- gas-phase reaction Mn(iPrCp)2 → Mn(iPrCp) + iPrCp: PBE0-D3(BJ) (remark: a ground state's spin is unsure) shortest Mn-C distance to the leaving ligand in the reactant 2.065 Å, longest Mn-C bond length to the leaving ligand in the reactant 2.160 Å, overall Wiberg-Mayer bond order between the leaving ligand and the rest of the complex 1.43, Σq_Bader over the atoms of the leaving ligand, reactant state -0.46 e, electronic dissociation energy to unrelaxed fragments 362 kJ/mol